Calculated properties

DFT (PBE) run on InScO3 (space group P6_3/mmc, #194) finished: effective mass of electrons = 0.31 m_e
r2SCAN meta-GGA run on Ga2Al2BP5 (space group R3m), -4.5% uniaxial strain along [11-20], other dimensions held (remark: doubtful) finished: effective mass of electrons = 0.40 m_e
DFT (PBE) run on titanium(IV) oxide-II (space group Pbcn, #60) (remark: doubtful) finished: effective mass of electrons = 2.03 m_e; vs experiment: TiO2 (anatase, I41/amd): electron mass 1 m_e (approximate)
rVV10 run on SnGe3Se3Te (space group Pm) finished: effective mass of electrons = 0.27 m_e